Within r2SCAN+D3(BJ), ordered HfS1.5Te0.5 in C2/m (uniaxial strain ∥ [010]: +2%) is found to have a volume of 24.7 Å³ per atom.
Within r²SCAN, C12H16Cl2AgN4O8 in P-1 is found to have a density of states within about 0.4 eV of the Fermi level of 0.066 states/eV per atom.
PtP in R-3m was studied in HSE06, where its calculated band gap equals 0.00 eV.
Mg2SnGeP4 in I-4 was studied in TASK, where its mean electron mass equals 0.51 electron masses.
ZrNbSe2Te2 in P3m1 was studied in HSE06 (remark: doubtful: it includes the strain energy of another functional's geometry), where its energy of formation equals -0.97 eV per atom.
Within LDA, PbSrSTe in R3m is found to have an elastic constant C13 of 39.15 GPa, an elastic constant C33 of 72.53 GPa, an elastic constant C44 of 42.41 GPa, a Poisson's ratio (Hill average) of 0.270, a longitudinal speed of sound in a polycrystal of 3.712 km/s and a transverse speed of sound in a polycrystal of 2.084 km/s.
TaTiPt2 in P4/mmm (on the lattice of TaTiRu2) was studied in PBEsol, where its calculated band gap equals 0.00 eV.
MoMn3Pd12 in P4/mmm was studied in r²SCAN, where its net moment equals 0.91 μB per atom.
Y4S3O4 in Amm2 (under 1.5 GPa) was studied in vdW-DF-cx, where its calculated smallest direct gap equals 2.129 eV.
Within LAK, Ge3Si6C in R3m is found to have a density of states within about 0.2 eV of the Fermi level of 0.030 states/eV per atom.
CdAlH5 in Immm was studied in PET-MAD-S 1.6 (machine-learned potential), where its shear modulus (Hill average) equals 19.88 GPa, its Young's modulus (Hill average) equals 53.56 GPa, its Poisson's ratio (Hill average) equals 0.347, its longitudinal speed of sound in a polycrystal equals 5.093 km/s, its transverse speed of sound in a polycrystal equals 2.466 km/s and its elastic Debye temperature equals 377.0 K.
Within r²SCAN, CrFePt2 in Pmm2 (remark: not the ground state) is found to have a density of states within about 0.4 eV of the Fermi level of 0.933 states/eV per atom, a spin polarisation near the Fermi level of 14.20 % and a largest spin moment on one atom of 3.184 μB.